Calculated properties

Task: estimate the ωB97X-D3(BJ) result for the gas-phase oxidative addition Pt(PF3)3 + HI → PtHI(PF3)3 (remark: the path may end in a higher isomer of the product).
Answer: I–H distance in the product (broken bond) 4.25 angstrom, Mayer bond index for the cleaved I-H bond in the product 0.12, r_Pt–I (new bond, product geometry) 2.68 angstrom, Mayer bond order (MBO) of the newly formed Pt–I bond in the product 0.55, r_Pt–H (new bond, product geometry) 1.57 angstrom and Mayer bond order (MBO) of the newly formed Pt–H bond in the product 0.78